Simulation summary

H2O* → OH* + H* step on the (10-15) facet of Ru precovered with 0.6 p-cymene per nm², 1.69 nm² cell, cymene: p-cymene | harmonic transition-state theory on rev-vdW-DF2 (remark: this method missed its lab check on clean surfaces' barriers; the search may have missed a lower arrangement of the layer) | log10(kf/s⁻¹) at 200 °C 7.3 | log10(kf/s⁻¹) at 300 °C 8.2 | log10(kf/s⁻¹) at 400 °C 8.8 | 300 °C reverse rate constant per site at unit coverages, log10(k/s⁻¹) 0.1